Simulation summary

When TiAl [P4/mmm] (L10 structure, in uniaxial strain normal to (001), lateral lattice held) is calculated with RPBE (remark: past the first instability in r2SCAN), the true stress at 6% elongation is 8.83 GPa, the true stress at 9% elongation is 12.4 GPa, the true stress at 12% elongation is 15.3 GPa, the true stress at 15% elongation is 17.7 GPa, the true stress at 18% elongation is 19.8 GPa and the true stress at 21% elongation is 21.6 GPa.
When polar orthorhombic (Pca21) Hf0.5Zr0.5O2 with La on 6.25% of the cation sites, compensating vacancies on 1.56% of the O sites and uncompensated vacancies on 3.12% of the O sites (stress-free, one quasi-random Hf15Zr15La2O61 cell, uniform polarization reversal with oxygen crossing the cation planes, through Pbcm) is calculated with r²SCAN+rVV10, the mean anion–cation relative displacement is 0.668 Å and the mean effective charge of an anion over its switching displacement is -2.10 e.
We ran r2SCAN on Hf on Ru's site in amorphous Ru50Ti50 (mean over sites) (remark: this method missed its lab check; a learned potential made the glass; some hops end in hardly any well; only 2 sites gave a value; sites were chosen for an easy hop of the host's atom) and found that its Q − Q_self for the vacancy hop, with Ru as the self-diffusing atom (barrier difference less binding) is -0.15 eV.
We ran r²SCAN-D4//ωB97X-D3(BJ) on the reaction of Al(CH₃)₂Cl with CH₃SH to form Al(CH₃S)(CH₃)₂ and HCl in the gas phase and found that its molar reaction enthalpy ΔrH at T = 298 K is 60.6 kJ mol⁻¹.
When the reaction RuO(dmpd)* → RuO* + dmpd* on Ru(0001) (dmpd: 2,4-dimethylpentadienyl) is calculated with harmonic transition-state theory on optB88-vdW//rev-vdW-DF2 (remark: the same calculation in rev-vdW-DF2 missed its lab check on barriers; close to its periodic image, so may depend on the cell's size; the barrier may be far too high, as the path may not begin at the reactant's lowest pose; the saddle is mainly another motion than the bond's breaking), the log10 k_fwd (s⁻¹) at 200 °C is 3.6, the log10 k_fwd (s⁻¹) at 300 °C is 5.2, the log10 k_fwd (s⁻¹) at 400 °C is 6.3 and the log10 of the backward rate constant in site⁻¹ s⁻¹ at 300 °C and unit coverages is 4.7.
We ran r2SCAN on the vacancy–Ti complex (Va_In–Ti_In) in c-In₂O₃ (charge state -2, on the In site with 6 O neighbors at 2.18 Å and the In site with 6 O neighbors at 2.13–2.23 Å) (remark: such values missed their lab check) and found that its initial-state O 1s ΔBE referenced to the defect-free host (1 atom, distance to defect center 1.5 Å, algebraic minimum over 2 nonequivalent sites at that distance) is -1.05 eV, its O 1s BE(defective) − BE(pristine), initial state only, single atom, higher-valued of 2 kinds of site at 1.5 Å from the defect centre is -0.79 eV, its initial-state chemical shift of the oxygen 1s binding energy, referenced to the perfect host, for the atom with the 3rd highest value among 3 distinct kinds located 2.8 Å from the centre of the defect is -1.45 eV, its initial-state O 1s core-level binding energy shift relative to the pristine crystal for an atom 2.8 Å from the defect center (2nd highest value among 3 inequivalent site types at that distance) is -0.74 eV, its O 1s binding energy shift from the defect-free crystal in the initial-state approximation, for one atom 2.8 Å from the defect centre (highest value of 3 site types at this distance) is -0.60 eV and its O 1s EB(defective) − EB(pristine) in the initial-state picture for an atom 3.0 Å from the defect centre is -1.49 eV.
We ran r²SCAN-D4//ωB97X-D3(BJ) on the gas-phase reaction MoO2Br2 + Si(NH2)(OSiH3)3 → MoO(OSi(OSiH3)3)(NH2)Br2 (second reactant: a molecular model of an amino group on oxide; surface modeled: silicon oxynitride) (remark: not checked against measurements; another of the model's groups binds in the highest saddle, which may lie too low) and found that its ΔH‡ (298 K, singlet path, vs. separated reactants) is 7.9 kJ mol⁻¹.
We ran r2SCAN on C-site Cd (Cd_C) in 4H-SiC [P6₃mc, no. 186] (4H crystal, h site of the C sublattice, uncharged defect, spin 2S = 2) and found that its dNN(Cd–Si) is 2.25 Å, its Cd–Si stretching force constant for the nearest Si atom is 15.2 eV/Å², its cadmium–silicon separation for the 2nd through 4th closest neighboring silicon atoms is 2.29 Å and its Cd–Si stretching force constant for the 2nd to 4th nearest Si atoms is 12.5 eV/Å².
When a polar Pca2_1 Hf₀.₅Zr₀.₅O₂(001) slab between the Hf faces of two HfN(111) electrodes shorted together (8 cation monolayers, chemically ordered, rocksalt HfN epitaxially strained to the ferroelectric, atomically sharp interfaces, monodomain, P referenced to the Fm-3m fluorite phase) is calculated with TASK on r²SCAN+rVV10 geometries (remark: the same calculation in r2SCAN+rVV10 missed its lab check; the electrode is strained by up to 5.3%; includes any change in the interface's bonding), the change in electron Schottky barrier height on polarization reversal (P away from minus toward the electrode) is 0.58 eV.
When polar orthorhombic (Pca21) ZrO2 with Mg on 6.25% of the cation sites and compensating vacancies on 3.12% of the O sites ((111) film at 0% biaxial strain, one quasi-random Zr30Mg2O62 cell, uniform polarization reversal with the polar and spacer layers swapping roles) is calculated with r²SCAN+rVV10 (remark: this method missed its lab check; real films switch at far lower fields), the Ec,int from the path's maximum slope, forward direction is 6.4 MV/cm and the intrinsic switching field from the maximum slope of the energy path, backward is 2.3 MV/cm.
When an Cl-containing As vacancy near the interface of Al₂O₃ on an As-terminated In₀.₅Ga₀.₅As(001) surface (in the In₀.₅Ga₀.₅As, 1.1 Å away from interface 1 with Al₂O₃, top (001) face, arsenic termination) is calculated with r2SCAN (remark: one site in one model; not checked against measurements), the dissociation energy for release of a free Cl atom, defect charge q = +2 in both initial and final states is 4.55 eV, the dissociation energy for release of a free Cl atom, defect charge q = +1 in both initial and final states is 3.60 eV, the binding energy with respect to free atomic chlorine (positive if favorable) for a Fermi level at the In₀.₅Ga₀.₅As valence band edge is 4.16 eV, the energy gain on capture of a neutral Cl atom from vacuum (Fermi level at the centre of the In₀.₅Ga₀.₅As gap, positive if exothermic) is 4.06 eV and the Cl removal energy referenced to the free atom at EF = Ev + Eg of In₀.₅Ga₀.₅As (positive if bound) is 3.97 eV.
We ran HSE06 ΔSCF on r²SCAN geometries on an In atom (neighbours O at 2.03, 2.24, 2.28, 2.33 and 2.33 Å; H at 1.86 Å; nearest metal Ga at 3.15 Å; 1.86 Å from the defect) at interstitial H (charge -1; as H on metal; nearest metals In at 1.9 Å, In at 1.9 Å, Ga at 3.2 Å, Ga at 3.3 Å and Ga at 3.3 Å) in amorphous In-Ga-Zn-O (In:Ga:Zn = 3:1:1) (remark: not checked against measurements; a learned potential made the glass; usually not the lowest form at this charge; without the cell's charged background, about 0.2 eV higher per unit of positive charge) and found that its In 3d XPS binding energy shift vs. the mean over In atoms in the defect-free film is 0.01 eV.